α-Cu3V2O8 [P-1], (011) surface
functional: the study of adsorption in HSE06 (starting from r²SCAN's structures)
H$_2$O adsorption energy (HSE06): -0.68 eV

pseudobrookite cobalt dititanate, (0 2 3) slab
functional: the study of adsorption in HSE06 (starting from r²SCAN's structures)
H$_2$O adsorption energy (HSE06): -0.58 eV
NH$_3$ adsorption energy (HSE06): -0.84 eV
ΔE$_{ad}$(H$_2$O) − ΔE$_{ad}$(NH$_3$) from hybrid DFT (HSE06): 0.26 eV